Simulation summary

We ran r2SCAN+rVV10 on a C atom (bonded to 3 H and N; one of 4 alike) of intact adsorbed Zr(NEtMe)4 on hydroxyl-covered (0001) face of alpha-Al2O3 bearing 15.3 bridged OH groups per square nanometre (surface coverage 0.73 nm⁻²) and found that its bond distance R(C–H) is 1.10 angstrom, its bond distance R(C–N) is 1.46 angstrom and its Δz above the uppermost heavy atom of the adsorbate-free surface is 2.9 angstrom.
When a C atom (in C4H9AlO; bonded to 3 H and C; one of 2 alike) of the adsorbed product of the step O-AlMe(OiPr)* + H → O-Al(OiPr)(CH2)* + H2 (earlier: AlMe2(OiPr) monomer binds at O-H and loses Me as CH4) on α-cristobalite SiO2(101) surface with 4.9 single silanol groups per nm² (surface coverage 0.61 nm⁻²) is calculated with r2SCAN+rVV10 (remark: the product may have lower forms), the bond distance R(C–H) is 1.09 angstrom, the C-C bond distance is 1.52 angstrom and the Δz above the uppermost heavy atom of the adsorbate-free surface is 1.4 angstrom.
We ran r2SCAN+rVV10 on a C atom (in C3H9Si; bonded to 3 H and Si; one of 2 alike) of reacted SiHMe3 (split into C3H9Si (on Si and Ti) and H (on Si and Ti)) on clean C54-TiSi2(001) (surface coverage 0.64 nm⁻²) (remark: the thin slab distorts; the surface is metastable, as it has a lower form; other products may be lower) and found that its bond distance R(C–H) is 1.09 angstrom, its bond distance R(C–Si) is 1.88 angstrom and its Δz above the uppermost heavy atom of the adsorbate-free surface is 3.3 angstrom.
We ran r2SCAN+rVV10 on a C atom (bonded to H, O and 2 C; one of 4 alike) of intact adsorbed Ti(OiPr)4 on (0001) face of beta-Si3N4 bearing 6.0 NH2 and 6.0 NH species per square nanometre (surface coverage 0.67 nm⁻²) and found that its bond distance R(C–H) is 1.10 angstrom, its bond distance R(C–O) is 1.42 angstrom, its C-C bond distance is 1.52 angstrom and its Δz above the uppermost heavy atom of the adsorbate-free surface is 3.3 angstrom.
When a C atom (in CH3S; bonded to 3 H and S) of reacted MeSH (split into CH3S (on Mo) and H (on Mo)) on Mo(110)-(2×1) with 0.5 ML of O in threefold hollow sites (surface coverage 0.89 nm⁻²) is calculated with r2SCAN+rVV10 (remark: other products may be lower), the bond distance R(C–H) is 1.09 angstrom, the bond distance R(C–S) is 1.83 angstrom and the Δz above the uppermost heavy atom of the adsorbate-free surface is 2.3 angstrom.
When a C atom (in C2H5Ga; bonded to 2 H, C and Ga) of reacted GaEt3 (split into C2H5Ga (on Ru) and 2 × C2H5 (on Ru)) on pristine Ru(0001) (surface coverage 0.99 nm⁻²) is calculated with r2SCAN+rVV10 (remark: other products may be lower), the bond distance R(C–H) is 1.09 angstrom, the C-C bond distance is 1.53 angstrom, the bond distance R(C–Ga) is 1.97 angstrom and the Δz above the uppermost heavy atom of the adsorbate-free surface is 3.9 angstrom.
When a C atom (bonded to 3 H and C; C-C 1.52 Å; one of 8 alike) of gaseous bis(N,N'-diisopropylacetamidinato)magnesium (Mg(iPr-amd)2) (isolated-molecule calculation) is calculated with r2SCAN+rVV10, the bond distance R(C–H) is 1.09 angstrom.
When a C atom (in C5H5; bonded to H and 2 C, and to Si of the surface) of reacted MgCp2 (split into C5H5Mg (on Ni) and C5H5 (on Ni and Si)) on clean NiSi(010) (Pnma setting, b the shortest axis) (surface coverage 0.89 nm⁻²) is calculated with r2SCAN+rVV10 (remark: the thin slab distorts; the surface is metastable, as it has a lower form; other products may be lower), the bond distance R(C–H) is 1.09 angstrom, the C-C bond length (min) is 1.49 angstrom, the max. C-C bond distance is 1.50 angstrom, the length of the C-Si bond to the substrate is 1.92 angstrom and the Δz above the uppermost heavy atom of the adsorbate-free surface is 1.9 angstrom.